Calculated properties

crystal; space group; case; experimental value; theory; remark; result
Cs2MnSe2; Ibam; -; -; HSE06; -; calculated minimum direct band gap 3.43 eV
CsHf₆N₈; #164; -; -; r²SCAN+rVV10; -; ΔH_f -1.78 eV per atom
TiPt₅Si; #123; -; -; r²SCAN; -; ΔH_f -0.74 eV per atom
PbTeSe₃; #161; -; -; r²SCAN+rVV10; -; "shear modulus 10 GPa; Young's modulus 26 GPa"
lanthanum yttrium oxide; #5; -; -; HSE06; -; magnetization M 0.00 μB/atom
Fe₅GaAl₂(101) surface; #139; -; -; r²SCAN; -; surface energy per unit area 1.83 J m⁻²
Ga₂Zr₇N₇; #129; -; -; r²SCAN; -; "shear modulus 114 GPa; Young's modulus 284 GPa"
Ti2Fe4AlSiH; Pmmm; -; -; PBEsol; -; mean atomic volume 10.5 Å^3/atom
CsTi₂W₈Si₂₀N₄₀; #6; -; -; r²SCAN; -; B_0 74 GPa
silver iron sulfide; #33; -; AgFeS2 (chalcopyrite, I-42d): density = 4.53 g/cm³; r²SCAN; -; "crystal density 4.54 g/cm3; E_compound − E_competing phases -29 meV/atom; cohesive energy 3.80 eV per atom"
Na₄Mg₄RuBi₃(100) surface; #2; -; -; r²SCAN; on (100), next to Ru; "r²SCAN barrier height E_b for dissociative chemisorption of gaseous CH₄ 0.14 eV; E_a(CH₄* dissociation, r2SCAN) 0.23 eV; E_TS(CH₄ dissociation, r²SCAN) 0.14 eV"
Al₃TaO₇(011) surface; #2; -; -; r²SCAN; -; surface energy per unit area 0.76 J m⁻²
GaReO5; P212121; -; -; r²SCAN; -; "shear modulus 13 GPa; Young's modulus 32 GPa"
Sc₃Zr₂CN₄; #166; -; -; r²SCAN; -; B_0 225 GPa
CdZnIn₄Se₄S₄; #216; -; -; r²SCAN+rVV10; -; "shear modulus 25 GPa; Young's modulus 66 GPa"
VSb₂I₂(101̄5) surface; #164; -; -; r²SCAN+D3; -; surface energy per unit area 0.40 J m⁻²
V₂OF₈; #9; -; -; r²SCAN+U+rVV10; -; mean atomic volume 12.1 Å^3/atom
Ti₂V₂C₃(311̄) surface; #12; -; -; r²SCAN; -; surface energy per unit area 2.13 J m⁻²
thorium oxytelluride; #129; -; density = 9.72 g/cm³ (PbFCl type, X-ray density, X-ray diffraction); r²SCAN+rVV10; -; "crystal density 9.58 g/cm3; E_compound − E_competing phases -97 meV/atom; cohesive energy 6.84 eV per atom"
HgSiSe₃; #62; -; -; HSE06; -; calculated band-gap energy 2.10 eV
LaZr₂Pt; #133; -; -; r²SCAN; -; "crystal density 8.91 g/cm3; E_compound − E_competing phases 199 meV/atom; cohesive energy 5.73 eV per atom; total density of states (TDOS) at E_F 1.10 per eV per atom"
full-Heusler Fe₂TiGe; -; compare: mixture; -; LDA; -; "volume V calculated within the local density approximation (LDA) 11.32 Å^3/atom; E_f (LDA) -0.569 eV per atom"
ScTi₃Sn₇SbO₁₆; #12; -; -; r²SCAN; -; "shear modulus 22 GPa; Young's modulus 60 GPa"
CsPd₄Se₂Cl₄; #121; -; -; r²SCAN; -; mean atomic volume 26.4 Å^3/atom
La₃YO₃(O₂)₃(201̄) surface; #2; -; -; HSE06, as a correction to r²SCAN; -; "HSE06 ionization potential of the most stable surface 6.53 eV; EA (HSE06) 1.44 eV"
NbSbO₄; #52; -; -; r²SCAN; -; "shear modulus 33 GPa; Young's modulus 89 GPa"
Li₄Ba₃SrP₄; #164; -; -; HSE06; -; "calculated minimum direct band gap 1.74 eV; calculated fundamental gap including spin–orbit effects 1.65 eV; crystal density 3.68 g/cm3; E_compound − E_competing phases 1 meV/atom"
KBa3SbTe2; Cc; (11-2) surface; -; r²SCAN+rVV10; -; surface energy per unit area 0.57 J m⁻²
Dy₁₅H₄O₁₅F₁₁; #8; -; -; r²SCAN; -; "crystal density 8.30 g/cm3; E_compound − E_competing phases 7 meV/atom"
Sc₆Co₂Ga; #71; -; -; r²SCAN; the magnetic order is undecided; "largest site-resolved magnetic moment 0.69 μ_B; magnetic polarization J 0.00 T; unsigned degree of spin polarisation at E_F 1 %; FM stabilisation energy against the most favourable competing order 2 meV per magnetic atom"
Li2CdSnS4; Pmn21; -; -; HSE06+D3; -; ΔH_f -1.01 eV per atom
YAc₈Sc₇O₂₄(011̄) surface; #2; -; -; r²SCAN; -; surface energy per unit area 1.23 J m⁻²